Computed values

| compound | symmetry | case | theory | result | lab value |
|---|---|---|---|---|---|
| CdZnTeSe | R3m | - | HSE06+D3 | calculated minimum direct band gap 1.72 eV; calculated band gap including spin-orbit coupling 1.45 eV; ρ 5.78 g/cm³; formation energy ΔE_cp relative to the most competing phases 32 meV/atom | - |
| RbLiMnTe2 | I-4m2, #119 | - | r2SCAN+rVV10 | elastic shear modulus 13 GPa; elastic modulus 34 GPa | - |
| 2H-AlN | - | - | Boltzmann equation in r2SCAN | wave-like tunneling fraction of the lattice thermal conductivity at 300 K from the Boltzmann transport equation with r2SCAN 0.00 %; κ_L anisotropy (max/min) at 300 K from the r²SCAN phonon BTE 1.11; smallest eigenvalue of the κ_L tensor at 300 K (r2SCAN-BTE) 308.51 W/(m K); mean fractional phonon linewidth at T = 300 K from r²SCAN Boltzmann transport calculations 0.20 %; directionally averaged lattice contribution to the thermal conductivity at 300 K (DFT, r2SCAN) 330.56 W/(m K) | thermal conductivity 180 W/(m K) (wurtzite, ceramic) |
| Sc3Mg4Al | Immm | - | r²SCAN | elastic shear modulus 33 GPa; elastic modulus 82 GPa | - |
| Zr3S4 | Cmmm, #65 | (111)-oriented surface | r²SCAN | γ_surf 0.78 J/m2 | - |
| La4SnTe3 | I4/mmm, #139 | - | r2SCAN+rVV10 | bandwidth of hyperbolic dispersion 0.00 eV; C*_ab 7; color coordinate L* 63; redness (a*) 0.00; CIELAB b* 7; smallest eigenvalue of the plasma frequency tensor 3.40 eV | - |
| Na3BP2 | P2_1/c, #14 | temperature: 600, bands: hse06, doping: 19 | Boltzmann transport at a constant relaxation time (r2SCAN's bands fitted to HSE06's, with spin-orbit coupling) | Seebeck coefficient at 600 K and an electron concentration of 10¹⁹ cm⁻³ in the constant relaxation time approximation -447 μV K⁻¹; electron conductivity effective mass at 600 K and a carrier concentration of 10¹⁹ cm⁻³ 1.31 m_e; N_v*K* for 10¹⁹ electrons/cm³ at T = 600 K 1.4; maximum n-type power factor at 600 K (τ = 10 fs) 16.2 μW/(cm K²); peak thermoelectric power factor (PF) for electrons along the most favorable axis at 600 K with a constant relaxation time of 10 fs 20.9 μW/(cm K²); best-to-worst-axis S²σ ratio at 600 K, at the electron concentration that maximises the best-axis S²σ 1.6 | - |
| Ba5Pa3O12 | P2_1/c, #14 | - | r²SCAN | ρ 7.21 g/cm³; formation energy ΔE_cp relative to the most competing phases 11 meV/atom; cohesive energy (E_coh) 6.66 eV atom⁻¹; DOS at the Fermi level 0.71 per eV per atom | - |
| Ga2SnTe | I-42d, #122 | - | r²SCAN | atomic volume 29.9 Å³/atom | - |
| Sc3GaO6 | Ia-3 | - | r²SCAN | bulk modulus K 186 GPa | - |
| Ba3Au8 | C2/m, #12 | - | r²SCAN | elastic shear modulus 17 GPa; elastic modulus 47 GPa | - |
| BiSc4Te3 | R-3m, #166 | - | r²SCAN | atomic volume 25.9 Å³/atom | - |